According to SCAN, a neutral N-on-As antisite (site 2 of 2) in GaAl2N2As (space group P3m1, no. 156) (48-atom cell, from the pure elements) (remark: doubtful: it includes the strain energy of another functional's geometry) has a defect formation energy of -1.89 eV.

At the PET-OMat-S (machine-learned potential) level, a neutral Co monovacancy (next to 8 Fe) in intermetallic FeCo2 (space group P4/mmm, no. 123) (24-atom cell, Fe-rich) shows a defect formation energy of 1.62 eV.

According to mBEEF, a neutral Ir monovacancy in intermetallic V6IrAl (space group Pm-3, no. 200) (32-atom cell, from the pure elements) has a defect formation energy of 5.70 eV.

At the LDA level, a neutral O interstitial in K2CdN12 (space group C2/m) (45-atom cell, from the pure elements) (remark: doubtful: it includes the strain energy of another functional's geometry) shows a defect formation energy of 0.12 eV.

According to MACE-MPA-0 (machine-learned potential), neutral interstitial Cd in cadmium tin sulfide CdSn2S3 (space group Imm2, no. 44) (30-atom cell, from the pure elements) (remark: doubtful: it includes the strain energy of another functional's geometry) has a defect formation energy of 1.43 eV.

At the r2SCAN level, the neutral Cu interstitial in vacancy-ordered double perovskite K2TiCl6 (space group Fm-3m, no. 225) (36-atom cell, from the pure elements) shows a defect formation energy of 1.04 eV.

At the SevenNet-l3i5+D3(BJ) (machine-learned potential) level, a neutral S monovacancy (site 2 of 5) in Hf2Zr2S5Se3 (space group P3m1, no. 156) (36-atom cell, from the pure elements) shows a defect formation energy of 3.52 eV.

At the HSE06 level, a neutral B monovacancy (site 2 of 2) in InB4Sb5 (space group Cm, no. 8) (30-atom cell, from the pure elements) (remark: doubtful: it includes the strain energy of another functional's geometry) shows a defect formation energy of 0.70 eV.

At the LDA level, a neutral Ta monovacancy in zirconium tantalum nitride Zr4TaN4 (space group I4/m, no. 87) (36-atom cell, from the pure elements) (remark: doubtful: it includes the strain energy of another functional's geometry) shows a defect formation energy of 2.84 eV.

According to r2SCAN+SOC, a neutral Cu-on-Si antisite in LaCu2GeSi (space group I4mm, no. 107) (25-atom cell, from the pure elements) (remark: doubtful: it includes the strain energy of another functional's geometry) has a defect formation energy of 1.39 eV.

At the mBEEF level, a neutral K interstitial in K2Hg2AsSb (space group P3m1) (24-atom cell, from the pure elements) (remark: doubtful: it includes the strain energy of another functional's geometry) shows a defect formation energy of 1.06 eV.

At the MACE-MPA-0 (machine-learned potential) level, a neutral Si monovacancy (site 3 of 3) in lanthanum rhodium gallium silicide La2Rh3GaSi4 (space group P-4m2, no. 115) (30-atom cell, from the pure elements) shows a defect formation energy of 1.87 eV.